Simulation summary

a free-standing (001) film of 4 cation layers cut from polar orthorhombic (Pca21) ZrO2, polar axis c, with 2 H2O taken up on each face per 27 Å² cell, faces named by its polarization as cut by one-shot HSE06 on r²SCAN+rVV10 orbitals and geometries (remark: not checked against measurements; the film left that phase as it relaxed, and what it became depends on the search) -> slab energy in excess of the bulk crystal and free H2O at 0 K, divided by the total area of both surfaces -0.126 J m-2, formation energy relative to monoclinic P21/c bulk and gas-phase H2O at 0 K 10.0 meV per cation